Calculated properties

## ordered TiNCl₀.₅Br₀.₅ (Pmm2)
PET-OMat-S+D3(BJ) (machine-learned potential) results
remark: without LO-TO splitting
highest optical phonon frequency at Γ: 633 1/cm

## ordered Na₀.₅Li₀.₅S (P6₃/mmc)
DFT (PBE) results
electron effective mass m*: 0.38 m_0

## VGe3 (Pm-3n), -1.5% uniaxial strain along [111]
DFT (PBE) results
net spin moment: 0.39 μ_B/atom

## PtNi₃Ge₄ (P4/mmm), 10 GPa
PW91 results
mean density of states in a window of roughly ±0.2 eV centred on E_F: 0.475 states/eV per atom